Simulation summary

compound	space group	functional	remark	electron effective mass [m_e]
SiTeS	I2₁2₁2₁	TASK	-	0.60
In5AlP6	P3m1	DFT-LDA	-	0.08
K₂Al₂P₂S	C2/m	EV93	doubtful	0.40
BeCd2Se3	P3m1	HLE17	-	0.19
KSeO₂Cl	P2₁/m	DFT (PBEsol)	doubtful	0.49
Y2BiSbS6	Pm	DFT-LDA	-	0.76
TlHI₂	I4/mcm	r2SCAN meta-GGA	-	0.28
Fr3CsCuBr3	Amm2	DFT (PBEsol)	-	0.56
MgAl₄As₄Se	R3m	optB88-vdW	-	0.35
Ga₅AlP₄As₂	P3m1	MS-PBEl	-	0.25
RbKAgRhH6	P3m1	DFT (PBEsol)	-	0.69
Se₂PtS₆	C2/m	rVV10	-	0.32